{"compound": "Pt2MgSc3", "space_group": "No. 26", "method": "DFT (r2SCAN)", "permittivity at 633 nm (ε1)": -2.8, "permittivity at 633 nm (ε2)": 16}
{"compound": "Pd3NiSr2Ge4", "space_group": "No. 115", "method": "DFT (r2SCAN)", "permittivity at 633 nm (ε1)": -9.0, "permittivity at 633 nm (ε2)": 11}
{"compound": "Y3Pt2AuZn3", "space_group": "P-62m", "method": "DFT (r2SCAN)", "permittivity at 633 nm (ε1)": -0.56, "permittivity at 633 nm (ε2)": 11}
{"compound": "Zn3Pt2Ca4", "space_group": "No. 12", "method": "DFT (r2SCAN)", "permittivity at 633 nm (ε1)": -9.0, "permittivity at 633 nm (ε2)": 13}
{"compound": "Pd8La", "space_group": "No. 139", "method": "DFT (r2SCAN)", "permittivity at 633 nm (ε1)": -6.2, "permittivity at 633 nm (ε2)": 18}
{"compound": "Th8In", "space_group": "I4/mmm", "method": "DFT (r2SCAN)", "permittivity at 633 nm (ε1)": -26, "permittivity at 633 nm (ε2)": 31}
{"compound": "Al2PtLi2", "space_group": "No. 166", "method": "DFT (r2SCAN)", "permittivity at 633 nm (ε1)": -9.0, "permittivity at 633 nm (ε2)": 7.6}
{"compound": "Sn2Au2La", "space_group": "No. 11", "method": "DFT (r2SCAN)", "permittivity at 633 nm (ε1)": 0.63, "permittivity at 633 nm (ε2)": 22}
{"compound": "Ga6NiMgCa2", "space_group": "No. 164", "method": "DFT (r2SCAN)", "permittivity at 633 nm (ε1)": -2.3, "permittivity at 633 nm (ε2)": 15}
{"compound": "Zn2RuMn", "space_group": "No. 139", "method": "DFT (r2SCAN)", "permittivity at 633 nm (ε1)": 8.3, "permittivity at 633 nm (ε2)": 20}
{"compound": "Ir6WNb", "space_group": "No. 187", "method": "DFT (r2SCAN)", "permittivity at 633 nm (ε1)": 19, "permittivity at 633 nm (ε2)": 31}
{"compound": "Bi5SnLa2", "space_group": "No. 65", "method": "r2SCAN+rVV10", "permittivity at 633 nm (ε1)": -14, "permittivity at 633 nm (ε2)": 24}